Computed values

[r²SCAN shifted to the HSE06 gap] TiCaN2 (space group R-3m): calculated onset above band gap = 1.21 eV, onset of direct absorption at 10 per μm = 2.18 eV, direct absorption at 589 nm = 4.0 per μm, efficiency of an ideal solar cell 0.5 μm thick by direct absorption = 6.4 %
[r²SCAN+rVV10] AuBiTe2 (space group R-3m): electron mass (in the ab plane) = 0.20 m_e, electron mass (along c) = 0.26 m_e
[r²SCAN+rVV10] Sr3AgN (space group Pm-3m): interband ε2 (0.5 eV) = 33, interband ε2 (0.75 eV) = 10, interband ε2 (1 eV) = 5.6, interband ε2 (1.25 eV) = 3.6, interband ε2 (1.5 eV) = 2.8, interband ε2 (2 eV) = 3.7
[r2SCAN] Mg6IrPt5 (space group P2/m): absorption of a small sphere in water (400 to 700 nm) = 19 μm²/μm³, absorption of a small sphere in water (700 to 1350 nm) = 3.9 μm²/μm³
[HSE06] Sr4AsP2 (space group I-42d): calculated band gap = 0.00 eV
[r²SCAN+rVV10] K2Sb2Se3S (space group P1): distance to the next valence band = 0.39 eV
[r²SCAN+U] FeAcTeO6 (space group P-31c): electron mass (in the ab plane) = 4.6 m_e
[r2SCAN] Zn2Pd2Zr2Mg (space group C2/m): plasma frequency = 3.51 eV, rms Fermi velocity = 3.75 ×10⁵ m/s, resistivity times mean free path = 17.1 ×10⁻¹⁶ Ω m², lowest plasma frequency = 3.14 eV, highest plasma frequency = 3.69 eV, resistivity times mean free path along best axis = 15.8 ×10⁻¹⁶ Ω m²
[r2SCAN] BaCu3Si2 (space group C2/m): reflectance (450 nm) = 44 %, reflectance (550 nm) = 48 %, reflectance (633 nm) = 51 %, reflectance (650 nm) = 53 %
[r2SCAN] Zn4Rh2La (space group P42/mnm): nearest neighbours (Rh–Zn) = 2.56 Å, nearest neighbours (La–Rh) = 3.06 Å
[r2SCAN] NiWZr2 (space group P4/mmm): plasma frequency = 4.69 eV, rms Fermi velocity = 4.34 ×10⁵ m/s, resistivity times mean free path = 10.3 ×10⁻¹⁶ Ω m², lowest plasma frequency = 4.30 eV, highest plasma frequency = 4.87 eV, resistivity times mean free path along best axis = 9.12 ×10⁻¹⁶ Ω m²
[HSE06] UPb2O5 (space group C2/c): calculated band gap = 3.11 eV